First-principles data

Compound	Symmetry	Case	Theory	Remark	Result
Cu3S2	R32	-	vdW-DF3-opt2	-	V/N 14.9 Å³ per atom
AlLa2Y	I-4m2	-	hybrid DFT (HSE06)	-	frequency of the lowest Γ-point optical mode (negative values denote imaginary frequencies) -64.32 cm⁻¹
MgHfZnGa	Pmmm	-	r2SCAN+SOC	-	density of electronic states g(E) within roughly 0.2 eV on either side of the Fermi level 0.311 states/eV per atom; mean Fermi speed 6.585 10⁵ m/s
Pb2SnBr6	R-3m	at 1 GPa	DFT (LDA)	without LO-TO splitting	highest optical phonon frequency at Γ 167 cm⁻¹